DFT results

[r²SCAN+rVV10] clean In₀.₅Ga₀.₅As(110), surface As atom (bonded to Ga, and to O and Ru of the adsorbate; 1.5 Å above the adsorbate-free surface's top heavy atom) beside intact adsorbed RuO4, adsorption density 0.69 nm⁻² (remark: the alloy is an ordered stand-in; a bond of the surface opens): r(As-Ga) = 2.54 Å, surface–adsorbate As–O bond length = 1.90 Å, surface–adsorbate As–Ru bond length = 2.43 Å